Computed values

compound	symmetry	system	theory	result
sodium yttrium silver selenide (NaY2AgSe4)	P2/m	Cd substituting for Ag, 1/4 substitution	HSE06	theoretical widest gap near the Fermi level 2.056 eV; theoretical gap between filled and empty levels 0.000 eV
Ru-Pt-Pd compound RuPt14Pd	P4/mmm	neutral vacancy on the Pt sublattice (site 5 of 5), 32-site supercell	r²SCAN	mean outward shift of the defect site's first shell of neighbours -0.068 Å; largest shift of a host atom 0.104 Å